r2SCAN meta-GGA gives Ta4C2N (space group R-3m, #166) a bulk modulus B_0 of 295 GPa. r2SCAN+rVV10 predicts that BiPd2Te (space group P-6m2, #187) has a bulk modulus B_0 of 108 GPa. r2SCAN+rVV10 gives Ga4Co (space group R-3m, #166) a bulk modulus B_0 of 83 GPa. r2SCAN meta-GGA predicts that GaY2Si (space group P21/m, #11) has a bulk modulus B_0 of 82 GPa.